DFT results

Mg3Ni4Al [P4/mmm]; r²SCAN; nearest-neighbour bond length d(Ni–Al): 2.46 Å; nearest-neighbour bond length d(Mg–Ni): 2.61 Å
Li2Ba2USe5 [C2/m]; r2SCAN+rVV10; nearest-neighbour bond length d(Li–Se): 2.44 Å; nearest-neighbour bond length d(U–Se): 2.78 Å; nearest-neighbour bond length d(Ba–Se): 3.21 Å
K3NaTl2Cl6 [C2/m]; r2SCAN+rVV10; nearest-neighbour bond length d(Na–Cl): 2.93 Å; nearest-neighbour bond length d(K–Cl): 3.04 Å; nearest-neighbour bond length d(Tl–Cl): 3.14 Å
Cs3KHg2Cl8 [P-3m1]; r2SCAN+rVV10; nearest-neighbour bond length d(Hg–Cl): 2.39 Å; nearest-neighbour bond length d(K–Cl): 2.92 Å; nearest-neighbour bond length d(Cs–Cl): 3.28 Å
Tl3NpF7 [Cm]; r2SCAN+U; nearest-neighbour bond length d(Np–F): 2.18 Å; nearest-neighbour bond length d(Tl–F): 2.51 Å
Ti2Co2Pd [P4/mbm]; r²SCAN; nearest-neighbour spacing d(Co–Co): 2.34 Å; nearest-neighbour bond length d(Ti–Co): 2.43 Å; nearest-neighbour bond length d(Co–Pd): 2.69 Å
Mg3ZrTi2N6 [C2/m]; r²SCAN; nearest-neighbour bond length d(Ti–N): 2.10 Å; nearest-neighbour bond length d(Mg–N): 2.17 Å; nearest-neighbour bond length d(Zr–N): 2.18 Å
Sc2MgNi2 [P4/mbm]; r²SCAN; nearest-neighbour spacing d(Ni–Ni): 2.62 Å; nearest-neighbour bond length d(Sc–Ni): 2.67 Å; nearest-neighbour bond length d(Mg–Ni): 2.82 Å
KYCu2Sb2 [P-3m1]; r2SCAN+rVV10; nearest-neighbour bond length d(Cu–Sb): 2.55 Å; nearest-neighbour bond length d(Y–Cu): 3.07 Å; nearest-neighbour bond length d(K–Sb): 3.59 Å
V6NiRu [Pm-3]; r²SCAN; nearest-neighbour spacing d(V–V): 2.33 Å; nearest-neighbour bond length d(V–Ni): 2.62 Å; nearest-neighbour bond length d(V–Ru): 2.63 Å
MgNb2Ir3 [P4/mmm]; r²SCAN; nearest-neighbour bond length d(Nb–Ir): 2.71 Å; nearest-neighbour bond length d(Mg–Ir): 2.74 Å
Ba2PdS3 [Immm]; r2SCAN+rVV10; nearest-neighbour bond length d(Pd–S): 2.37 Å; nearest-neighbour bond length d(Ba–S): 3.13 Å
AgBiMnCl6 [P-31c]; r2SCAN+U+rVV10; nearest-neighbour bond length d(Mn–Cl): 2.54 Å; nearest-neighbour bond length d(Bi–Cl): 2.72 Å; nearest-neighbour bond length d(Ag–Cl): 2.74 Å
Cu2PtGa [Pmmn]; r²SCAN; nearest-neighbour spacing d(Cu–Cu): 2.53 Å; nearest-neighbour bond length d(Pt–Ga): 2.60 Å
CaLaSn2 [Amm2]; r²SCAN; nearest-neighbour spacing d(Sn–Sn): 2.98 Å; nearest-neighbour bond length d(La–Sn): 3.28 Å; nearest-neighbour bond length d(Ca–Sn): 3.31 Å
VFeCoZn [F-43m]; r²SCAN; nearest-neighbour bond length d(Fe–Zn): 2.49 Å; nearest-neighbour bond length d(V–Co): 2.49 Å; nearest-neighbour bond length d(V–Fe): 2.49 Å